Computed values

r2SCAN+rVV10 predicts that Au(111) on LiAlO2(100) (γ-LiAlO2 structure) has a film–substrate separation of 2.30 Å.

r2SCAN+rVV10 gives Ba₂RhSbN (P4/mmm) a luminous transmittance of a 10 nm thick film of 49 %.

r2SCAN meta-GGA predicts that Cl on O's site next to Hf on Al's site in α-Al2O3 (R-3c) (remark: Cl_O–Hf_Al(0) is lower with its parts further apart) has a (0/1+) thermodynamic transition level above the valence band edge of 6.23 eV.

r2SCAN with HSE06 band edges predicts that lead-site holmium in pre-perovskite PbTiO₃ (remark: further charges may be stable; 4f levels left out) has a (0/1+) thermodynamic transition level below the conduction band edge of 0.11 eV.

r2SCAN with HSE06 band edges predicts that tungsten on the calcium site in double perovskite Ca₃WO₆ (Wyckoff position 2a (0, 0, 0)) has a (3+/4+) thermodynamic transition level above the valence band edge of 3.38 eV, a (3+/4+) thermodynamic transition level below the conduction band edge of 1.30 eV, a (2+/3+) thermodynamic transition level above the valence band edge of 3.65 eV, a (2+/3+) thermodynamic transition level below the conduction band edge of 1.03 eV, a (1+/2+) thermodynamic transition level above the valence band edge of 3.73 eV and a (1+/2+) thermodynamic transition level below the conduction band edge of 0.95 eV.

r2SCAN meta-GGA predicts that UNpIr₆ (P4/mmm) has a mean Bader atomic volume of uranium of 15.2 Å^3, a mean Bader atomic volume of neptunium of 15.9 Å^3 and a mean Bader atomic volume of iridium of 16.8 Å^3.

r2SCAN meta-GGA gives V₃Ir₃Pt₂ (Immm) a principal EFG component V_zz at the Pt site of -2.38 ×10²¹ V/m² and an asymmetry parameter of the electric field gradient at Pt of 0.35.

r2SCAN meta-GGA gives CaIr6Al12 (R-3m) an Ir quadrupolar coupling magnitude of 167 MHz and an Ir NQR frequency ν_NQR (highest line) of 96.5 MHz.

r2SCAN + SOC gives FeRhSe4 (P21/c) an orbital moment per Fe atom for M ∥ [−0.63 0 1] of 0.081 μ_B and a m_orb(Fe) for M ∥ b of 0.070 μ_B.

r2SCAN meta-GGA predicts that MoO₂ (P4̄2₁m) has a net magnetization of 0.013 T and a spin polarization at the Fermi level of 13 %.

r2SCAN meta-GGA predicts that Zr₂FeIr (P4/mmm) has a principal EFG component V_zz at the Ir site of -10.2 ×10²¹ V/m², an asymmetry parameter of the electric field gradient at Ir of 0.00, an Ir quadrupolar coupling magnitude of 201 MHz and an Ir NQR frequency ν_NQR (highest line) of 101 MHz.

r2SCAN meta-GGA gives BaLa2Ru (R3m) a spin polarization of the current of 52 %.

r2SCAN meta-GGA predicts that Cs3Np2O7 (P21/m) has a first-neighbor distance r(Np–O) of 1.89 Å and a first-neighbor distance r(Cs–O) of 3.11 Å.

r2SCAN with HSE06 band edges predicts that a boron self-interstitial in Ca₃BN₃ (P4/mmm) (in the growth limit that most favours this defect) (remark: further charges may be stable) has a defect formation energy E^f for a mid-gap Fermi level of 0.56 eV.

r2SCAN meta-GGA predicts that Sc₃SiN (Cmcm) has a resistivity–mean free path product along the worst axis of 60.7 ×10⁻¹⁶ Ω m².

r2SCAN+rVV10 predicts that Ag₂TeSe₂S (Cc) has a square root of the per-axis mean-square displacement (MSD) of Ag at 298 K of 0.181 Å, a square root of the per-axis mean-square displacement (MSD) of Te at 298 K of 0.125 Å, a square root of the per-axis mean-square displacement (MSD) of Se at 298 K of 0.134 Å and a square root of the per-axis mean-square displacement (MSD) of S at 298 K of 0.144 Å.